crystal; symmetry; case; theory; defect formation energy [eV]
GeSi8C; Cm; neutral Ge-on-Si antisite (site 3 of 8), 60-atom cell, from the pure elements; PBEsol; 0.07